## ZnK4Sb2 (11-20) in R-3m, 14.8 Å thick film
GGA-PBEsol results
VBM depth below vacuum: 3.08 eV

## V3Ag2SbS6 in P31m, Cl substituting for S (3-fold site), 1 in 18
HSE06 results
density of states within about 0.4 eV of the Fermi energy: 0.424 states/eV per atom